First-principles data

We ran transition-state theory on rev-vdW-DF2//r2SCAN+rVV10 on Mo(CO)6 adsorbed on HfO₂ (amorphous, 6.7 surface F per nm²) (1.19 nm² cell) (remark: not checked against measurements; includes a rearrangement of the surface; one patch of a glass that a learned potential made; the slab has a lower form) and found that its Arrhenius Ea for molecular desorption at 250 °C is 0.59 eV, its log10 of the rate coefficient for molecular desorption in s⁻¹ at 150 °C is 10.6, its log10 of the rate coefficient for molecular desorption in s⁻¹ at 250 °C is 11.9 and its log10 of the rate coefficient for molecular desorption in s⁻¹ at 350 °C is 12.8.